Computed values

* Rh5NiZr2 (Pbam, No. 55): r2SCAN meta-GGA unscreened plasma energy of free electrons 4.82 eV, least unscreened plasma energy over polarisations 4.49 eV, lowest plasmon 9.94 eV, sunlight absorbed by an opaque piece 39 %, daylight through a 10 nm film 21 %, width of hyperbolic range 0.00 eV
* SnAuPdLa (P-3m1, No. 164): r2SCAN meta-GGA unscreened plasma energy of free electrons 4.39 eV, least unscreened plasma energy over polarisations 3.14 eV, lowest plasmon 12.18 eV, sunlight absorbed by an opaque piece 44 %, daylight through a 10 nm film 36 %, width of hyperbolic range 0.00 eV